Simulation summary

Formula & Symmetry & Case & Functional & Principal ¹³C hyperfine value (smallest in size) [MHz] & Principal ¹³C hyperfine value (middle in size) [MHz] & Principal ¹³C hyperfine value (largest in size) [MHz] & Core-polarization part of the isotropic ¹³C hyperfine coupling [MHz] \\
\hline
4H-silicon carbide & P6_3mc & F interstitial defect adjacent to a Si monovacancy (F_i–V_Si), 4H polytype, charge -2, spin 1/2, on the quasi-cubic site of Si, about Cs symmetry, nucleus: C with 4 Si at 1.87 to 1.90 Å, 2.94 Å from the atom with the most spin, mean of 2 alike & HSE06 & 4.19 & 4.36 & 8.83 & -1.05 \\
diamond (carbon) & - & substitutional Cl dopant (Cl_C), charge -1, spin 1, about C2v symmetry, nucleus: C with 4 C at 1.48 to 1.56 Å, 1.48 Å from the atom with the most spin, mean of 4 alike & HSE06 & -11.0 & -12.1 & -12.9 & 1.62 \\